Computed values

BaMg2S3 (Immm) / SevenNet-l3i5 (machine-learned potential) / bulk modulus B 53 GPa
Ba3MoO6 (C2/m, No. 12), ε_biax = +2% in the (010) plane / HSE06+BSE / binding energy of the lowest Q = 0 exciton 1.238 eV / energy of the lowest optically active exciton 2.880 eV
Ti4Fe (I4/m) / BEEF-vdW / density of electronic states g(E) within roughly 0.2 eV on either side of the Fermi level 1.346 states/eV per atom
Bi2NiPd8Pt (C2/m, No. 12), at p = 6 GPa / HSE06 hybrid DFT / theoretical energy gap 0.00 eV
NbS4Te2W2 (Cm, No. 8), at p = 1.5 GPa / r2SCAN+D3(BJ) (remark: without LO-TO splitting) / highest phonon wavenumber at q = 0 (without LO–TO splitting) 400 1/cm
F5KNaORbTi (Imm2, No. 44) / DFT (PBEsol) / static dielectric constant ε_0 9.9
In5LuRu (P4/mmm, No. 123) / LDA+SOC / density of electronic states g(E) within roughly 0.2 eV on either side of the Fermi level 0.410 states/eV per atom
ordered Si0.5Ge0.25Sn0.25 (Cm, No. 8), uniaxial [010] strain of -1% / DFT (PBEsol) / cell volume per atom 24.7 Å³/atom